First-principles data

Formula, Space group, System, Theory, Remark, Mean electron effective mass [m_e]
WMoS2Se2, P3m1, +1% uniaxial strain along [11-20], PBE+D3(BJ), doubtful, 0.53
WMoSe4, -, "sheet, +2.25% uniaxial strain along a shortest lattice vector, other dimensions held", GGA-PBE, -, 0.41